Computed values

Calculations on the (100) face of Fe₄NiPt₄ (I4/mmm, No. 139) (thickness t = 12.1 Å) with DFT-r2SCAN yield a net magnetization of 1.7 Bohr magnetons per atom. With DFT-PBEsol, we obtain for the (11-20) surface of FeCoPtNi (R3m) (3.9 Å film) a net magnetization of 1.5 Bohr magnetons per atom. With DFT-PBEsol, we obtain for the (112̄0) face of CoCuGe₂Hf₂ (P3m1, No. 156) (thickness t = 6.1 Å) a net magnetization of 0.1 Bohr magnetons per atom. With HSEsol, we obtain for the (001) face of NiO₄W (P2₁/c, No. 14) (thickness t = 7.5 Å) a net magnetization of 0.3 Bohr magnetons per atom. Calculations on the (100) surface of FePd3Cu (Cmcm) (5.8 Å film) with DFT-HSE06 (remark: doubtful: the cells may be in different spin or electronic states, so their differences needn't come from the stated change) yield a net magnetization of 0.8 Bohr magnetons per atom. Calculations on the (010) face of FeGe₄NiY₂ (Amm2, No. 38) (thickness t = 10.2 Å) with DFT-r2SCAN (remark: doubtful) yield a net magnetization of 0.3 Bohr magnetons per atom. With HISS, we obtain for the (110) face of Cu₄MnSc₅ (P4/mmm, No. 123) (thickness t = 9.0 Å) (remark: doubtful) a net magnetization of 0.3 Bohr magnetons per atom. Calculations on the (101̄1) face of hexagonal Fe₃Ge (thickness t = 12.0 Å) with WC yield a net magnetization of 1.5 Bohr magnetons per atom. Calculations on AlCoIn₂Ir₂Ti₃ (Amm2, No. 38) with DFT-r2SCAN yield a net magnetization of 0.0 Bohr magnetons per atom. Calculations on the (101̄0) face of Pt₂RhZn (R3̄m, No. 166) (thickness t = 7.9 Å) with r2SCAN+D3(BJ) (remark: doubtful) yield a net magnetization of 0.3 Bohr magnetons per atom. Calculations on CoPt₅ (P6̄2m, No. 189) with DFT-r2SCAN yield a net magnetization of 0.7 Bohr magnetons per atom. With DFT-r2SCAN, we obtain for Ca₄Eu₂Pb₃Sn₅ (C2, No. 5) a net magnetization of 1.0 Bohr magnetons per atom. With BLYP, we obtain for the (112̄0) face of BaIrO₆Sb (P312, No. 149) (thickness t = 10.6 Å) a net magnetization of 0.1 Bohr magnetons per atom. Calculations on the (001) face of CoGa₅Ir₆ (Immm, No. 71) (thickness t = 6.4 Å) with DFT-PBEsol yield a net magnetization of 0.0 Bohr magnetons per atom. Calculations on the (112̄0) face of CoRh₃Ru₃ (R3m, No. 160) (thickness t = 6.6 Å) with SOGGA yield a net magnetization of 0.4 Bohr magnetons per atom. Calculations on Al₂Ge₂Nd (P3̄m1, No. 164) with DFT-r2SCAN yield a net magnetization of 0.7 Bohr magnetons per atom. With DFT-PBEsol, we obtain for the (101̄0) face of HfMnSb₂ (P3̄m1, No. 164) (thickness t = 10.3 Å) a net magnetization of 0.9 Bohr magnetons per atom. Calculations on the (010) face of Cu₅Ni (Amm2, No. 38) (thickness t = 3.8 Å) with DFT-HSE06 yield a net magnetization of 0.1 Bohr magnetons per atom. Calculations on a (100)-oriented film of AlMn₂Si (ca. 8 Å thick, in the ordered crystal's own setting, outermost Al sites occupied by Ga) with DFT-r2SCAN yield a net magnetization of 1.4 Bohr magnetons per atom. Calculations on the (110) face of Cu₂FeNi (P4mm, No. 99) (thickness t = 5.3 Å) with DFT (LDA) yield a net magnetization of 0.9 Bohr magnetons per atom. With DFT-r2SCAN, we obtain for CrCs₄SSe₃ (Cm, No. 8) a net magnetization of 0.2 Bohr magnetons per atom. With DFT-PBEsol, we obtain for the (110) surface of FeCo2 (C2/m) (10.2 Å film) a net magnetization of 2.1 Bohr magnetons per atom. Calculations on the (100) face of Cl₅Cs₂MoO (I4mm, No. 107) (thickness t = 7.2 Å) with DFT (LDA) yield a net magnetization of 0.1 Bohr magnetons per atom. With DFT (LDA), we obtain for BiCu₂O₄ (I4₁/a, No. 88) a net magnetization of 0.0 Bohr magnetons per atom. With DFT-PBEsol, we obtain for MoFe2Al (Fm-3m) (remark: not the ground state) a net magnetization of 0.2 Bohr magnetons per atom. Calculations on the (10-11) surface of RhCo2Al4 (R-3m) (10.4 Å film) with vdW-DF yield a net magnetization of 0.1 Bohr magnetons per atom. Calculations on a (0001) film of Mn2Bi3 (about 9 Å thick, with Re for the outermost Mn) with DFT-PBEsol (remark: doubtful: the pseudopotential, basis or grid may have caused an error) yield a net magnetization of 0.5 Bohr magnetons per atom. With r2SCAN+rVV10, we obtain for Al₅CoCu₂Ni₂ (P4mm, No. 99) a net magnetization of 0.1 Bohr magnetons per atom. With HISS, we obtain for the (010) face of Al₂FeLiO₆ (C2/m, No. 12) (thickness t = 12.6 Å) (remark: not the ground state) a net magnetization of 0.3 Bohr magnetons per atom. With HSEsol, we obtain for the (11-20) surface of MnHgTe2 (R-3m) (5.7 Å film) a net magnetization of 0.9 Bohr magnetons per atom. With DFT-PBEsol, we obtain for the (10-10) surface of Ti5Co7 (P-3m1) (8.2 Å film) a net magnetization of 0.1 Bohr magnetons per atom. Calculations on the (100) surface of Nb4CrN5 (I4/m) (3.4 Å film) with DFT-PBEsol (remark: doubtful) yield a net magnetization of 0.3 Bohr magnetons per atom.